Q: What does DFT (r2SCAN) give for Ni3Se4 in Fd-3m?
A: The ΔEf is -0.4 eV per atom.

Q: What does DFT (r2SCAN) give for Cr3CAs in Cmcm?
A: The ΔEf is -0.1 eV per atom.

Q: What does DFT (r2SCAN) give for Ca2Fe2TaN5 in R-3m?
A: The ΔEf is -0.7 eV per atom.

Task: estimate the r²SCAN+rVV10 result for Sc4Se5 in C2/m.
Answer: ΔEf -2.0 eV per atom

Task: estimate the DFT (r2SCAN) result for Fe3Ga2 in I4/mmm.
Answer: ΔEf -0.1 eV per atom

Q: What does r²SCAN+rVV10 give for Ge3C3Sb2 in P-1?
A: The ΔEf is 0.1 eV per atom.

In the lab, Fe2O3 (trigonal, R-3c) shows a formation enthalpy of -824 kJ/mol, or -1.71 eV/atom.
Q: What does hybrid DFT (HSE06) give for Fe2O3 in I212121?
A: The ΔEf is -1.7 eV per atom.

Q: What does DFT (r2SCAN) give for Fe3Ir4Ga in P4/mmm?
A: The ΔEf is -0.3 eV per atom.

Experimentally, V3O7 (C2/c) has a formation enthalpy of -2327.9 kJ/mol (298 K).
Q: What does r²SCAN+U+rVV10 give for V3O7 in P21/m?
A: The ΔEf is -2.3 eV per atom.

Task: estimate the DFT (r2SCAN) result for Ca3MoO5 in P-1.
Answer: ΔEf -2.8 eV per atom

Task: estimate the r²SCAN+rVV10 result for HoMnPS in Pnma.
Answer: ΔEf -1.5 eV per atom

Q: What does DFT (r2SCAN) give for BaVAg6 in P21/m?
A: The ΔEf is -0.1 eV per atom.

Q: What does r²SCAN+rVV10 give for AgCuCdGeSe4 in I-4?
A: The ΔEf is -0.4 eV per atom.

Task: estimate the DFT (r2SCAN) result for BaCdInBi2 in R-3m.
Answer: ΔEf -0.5 eV per atom

Task: estimate the DFT (r2SCAN) result for TlZr2O2 in I4/mmm.
Answer: ΔEf -2.2 eV per atom

Task: estimate the DFT (r2SCAN) result for Ti5Ru7Sb3 in R3m.
Answer: ΔEf -0.6 eV per atom